At the TASK level, V_O near the a-HfO₂/1L-WSe₂ interface (2.0 Å from interface 1 in a-HfO₂, coordinated by 3 Hf) (remark: one site in one model; shallow levels aren't counted; the defect moves or rebonds away from this site; includes a wider rearrangement of the stack; a lower structure may be missing) shows a most stable charge state from VBM to CBM of ML WSe₂ of 2 e.
At the HISS level, an O vacancy plus N close to the interface between amorphous Al₂O₃ and a WSe₂ monolayer (within non-crystalline Al₂O₃, 1.7 Å from interface no. 1) (remark: one site in one model; shallow levels aren't counted) shows a most stable charge state from VBM to CBM of ML WSe₂ of -1 e.